First-principles data

- monoclinic ordered Bi2Ge0.25Si1.75O7 in No. 8: r2SCANh calculated band gap including spin-orbit coupling 2.93 eV, ρ 6.49 g/cm3, energy relative to competing phases 61 meV per atom
- tetragonal Sc8Mg48AgLi7O64 in No. 139: HSE06 calculated band gap including spin-orbit coupling 4.64 eV
- LuBi3Ta12O36 in Cm: r2SCANh calculated band gap including spin-orbit coupling 4.08 eV, ρ 8.96 g/cm3, energy relative to competing phases 16 meV per atom
- monoclinic Al31Si16BiTe16 in No. 3: HSEsol calculated band gap including spin-orbit coupling 0.87 eV, ρ 3.51 g/cm3, energy relative to competing phases 68 meV per atom
- Cu16Ga15BTe16S16 in P1: r2SCANh calculated band gap including spin-orbit coupling 1.59 eV, ρ 5.40 g/cm3, energy relative to competing phases 52 meV per atom
- monoclinic Ti11HfLa24O60 in No. 6: HSE06 calculated band gap including spin-orbit coupling 5.13 eV
- In7GaSe20 in Cm: HSE06 calculated band gap including spin-orbit coupling 1.69 eV
- Ag2BeSnTe4 in I-4, gap: HSE06, wavelength: 589, thickness: 500: HSE06 (with r2SCAN's spin-orbit coupling added) calculated band gap including spin-orbit coupling 0.93 eV, calculated Eg^dir − Eg (with SOC) 0.08 eV
- monoclinic Ti7Pb16GeO32 in No. 8: r2SCANh calculated band gap including spin-orbit coupling 3.43 eV, ρ 7.07 g/cm3, energy relative to competing phases 102 meV per atom
- monoclinic Ta7Zn8SbO28 in No. 8: r2SCANh calculated band gap including spin-orbit coupling 4.52 eV, ρ 6.66 g/cm3, energy relative to competing phases 116 meV per atom
- monoclinic Mo15Zr8TeO64 in No. 8: HSE06 calculated band gap including spin-orbit coupling 4.15 eV
- monoclinic ordered Zn2Ge0.125Si0.875O4 in No. 8: r2SCANh calculated band gap including spin-orbit coupling 4.26 eV, ρ 4.37 g/cm3, energy relative to competing phases 19 meV per atom
- Y3Cu4W8SbO32 in C2: HSE06 calculated band gap including spin-orbit coupling 2.29 eV, ρ 7.29 g/cm3, energy relative to competing phases 60 meV per atom
- monoclinic Ta11Li60PO60 in No. 12: HSE06 calculated band gap including spin-orbit coupling 5.16 eV
- Ag16Al7SbB8O32 in I-4: HSE06 calculated band gap including spin-orbit coupling 1.18 eV, ρ 6.13 g/cm3, energy relative to competing phases 124 meV per atom
- monoclinic Sn3Ti4MnY8O28 in No. 10: r2SCANh calculated band gap including spin-orbit coupling 3.59 eV, ρ 5.58 g/cm3, energy relative to competing phases 8 meV per atom
- ZrTe7Se8O32 in P1: r2SCANh calculated band gap including spin-orbit coupling 4.08 eV, ρ 4.77 g/cm3, energy relative to competing phases 16 meV per atom
- Au3Al(NO2)4(NO3)16 in P-1: HSE06+D3 calculated band gap including spin-orbit coupling 3.35 eV, ρ 2.86 g/cm3, energy relative to competing phases 2 meV per atom
- Cu15AuP16N32 in I-4: r2SCAN calculated band gap including spin-orbit coupling 2.10 eV
- Tl8Ti8W7SeO40F8 in C2: r2SCANh calculated band gap including spin-orbit coupling 3.79 eV, ρ 6.54 g/cm3, energy relative to competing phases 41 meV per atom
- triclinic Al8Mg8AsO8N7 in No. 1: HSE06 calculated band gap including spin-orbit coupling 3.34 eV, ρ 3.16 g/cm3, energy relative to competing phases 152 meV per atom
- tetragonal Ti7Ca8GeO24 in No. 87: HSE06 calculated band gap including spin-orbit coupling 3.97 eV, ρ 4.19 g/cm3, energy relative to competing phases 24 meV per atom
- monoclinic In7La24SbO48 in No. 8: HSEsol calculated band gap including spin-orbit coupling 3.19 eV, ρ 6.50 g/cm3, energy relative to competing phases 38 meV per atom
- cubic SnTi3Ca24O32 in No. 221: r2SCANh calculated band gap including spin-orbit coupling 5.01 eV, ρ 3.44 g/cm3, energy relative to competing phases 13 meV per atom